DFT results

Q: What does HSE give for the (100) surface of LaPtPdAl2 (space group P4/nmm) (8.7 Å film)?
A: The work function Φ is 3.8 eV.

Q: What does optB88-vdW give for the FePdSb4 (001) surface (space group P2_1/c, No. 14) (9.6 Å thin film)?
A: The work function Φ is 4.4 eV.

Q: What does HSE give for the Pd2Au2Bi (100) surface (space group P4/mbm, No. 127) (14.5 Å thin film)?
A: The work function Φ is 4.8 eV.

Q: What does TM give for the LaYBi2 (11-20) surface (space group R-3m, No. 166) (9.1 Å thin film)?
A: The work function Φ is 3.6 eV.

Q: What does PBEsol+SOC give for the GdCu2In (110) surface (space group Fm-3m, No. 225) (7.0 Å thin film)?
A: The work function Φ is 3.6 eV.

Task: estimate the r²SCAN result for the NbCo3 (0001) surface (space group R-3m, No. 166) (20.5 Å thin film) (remark: doubtful).
Answer: work function Φ 4.9 eV

Task: estimate the rev-vdW-DF2 result for the (100) surface of CaAg3In (space group I4mm) (10.3 Å film).
Answer: work function Φ 3.8 eV

Task: estimate the GGA-PBEsol result for the YNiZn3 (001) surface (space group P2_1/m, No. 11) (13.0 Å thin film).
Answer: work function Φ 3.5 eV

Q: What does r²SCAN give for a thin film exposing the (100) face of Sc3SiN (around 9 Å in thickness, indices relative to the ordered structure's axes, outermost Sc exchanged for Lu)?
A: The work function Φ is 2.9 eV.

Q: What does r2SCAN+SOC give for the (11-20) surface of SrPd2In (space group P63/mmc) (9.2 Å film)?
A: The work function Φ is 3.5 eV.

Q: What does optB88-vdW give for the (110) surface of Ta8Ni (space group I4/mmm) (6.7 Å film)?
A: The work function Φ is 4.5 eV.

Q: What does WC give for the ordered LaPd2In0.5Al0.5 (10-10) surface (space group P-3m1, No. 164) (7.8 Å thin film)?
A: The work function Φ is 3.1 eV.

Task: estimate the HISS+SOC result for the Sn3AsTe2 (001) surface (space group C2/m, No. 12) (13.1 Å thin film).
Answer: work function Φ 4.9 eV

Task: estimate the r²SCAN result for a thin film exposing the (010) face of InPd4Sb3 (around 11 Å in thickness, indices relative to the ordered structure's axes, outermost Sb exchanged for P).
Answer: work function Φ 5.0 eV

Q: What does rev-vdW-DF2 give for a sheet of ZrSnSe4 (space group P2/m) (1 layer)?
A: The work function Φ is 6.1 eV.

Task: estimate the OFR2 result for the Rh3Sn (10-10) surface (space group P6_3/mmc, No. 194) (14.5 Å thin film).
Answer: work function Φ 4.6 eV

Task: estimate the r²SCAN result for a thin film exposing the (100) face of RuIn3 (approximately 10 Å thick, with Al on the outermost In sites).
Answer: work function Φ 4.3 eV

Task: estimate the HSE result for a thin film exposing the (001) face of YPt4Ge (around 14 Å in thickness, indices relative to the ordered structure's axes, outermost Y exchanged for Sc).
Answer: work function Φ 4.3 eV

Q: What does r²SCAN give for the ordered W0.75Mo0.25 (100) surface (space group I4/mmm, No. 139) (6.7 Å thin film)?
A: The work function Φ is 4.8 eV.

Q: What does LDA give for the CrRu5Si4 (101) surface (space group P4/mmm, No. 123) (8.5 Å thin film) (remark: not the ground state)?
A: The work function Φ is 4.7 eV.

Q: What does LDA give for the Ag5Cu4 (101) surface (space group I4/mmm, No. 139) (11.3 Å thin film)?
A: The work function Φ is 4.7 eV.

Task: estimate the r²SCAN result for a (100) film of BaSr8Ca4 (about 7 Å thick (on the ordered crystal's own axes), with Eu for the outermost Ca).
Answer: work function Φ 2.6 eV

Q: What does GGA-PBEsol give for the Ba2Pd6GaAs (11-20) surface (space group R-3m, No. 166) (9.9 Å thin film)?
A: The work function Φ is 4.0 eV.

Task: estimate the LDA result for the Mg4Co (001) surface (space group C2/c, No. 15) (3.9 Å thin film).
Answer: work function Φ 3.1 eV